| crystal | symmetry | system | theory | result |
|---|---|---|---|---|
| TiSiO4 | P2 | +3.6% equibiaxial strain in (001) | GGA-PBE | a-axis lattice constant 6.140 Å; unit cell dimension b 5.605 Å; length of lattice vector c 9.082 Å; mass density 2.231 g/cc; mean nearest-neighbour distance 1.690 Å; shortest Ti–neighbor distance in the first coordination shell 1.815 Å |
| Fe3Co | Cmmm | uniaxial [010] strain of +1.5% | GGA-PBE | a-axis lattice constant 2.819 Å; unit cell dimension b 4.089 Å; length of lattice vector c 8.041 Å; mass density 8.114 g/cc; mean nearest-neighbour distance 2.449 Å; shortest Fe–neighbor distance in the first coordination shell 2.442 Å |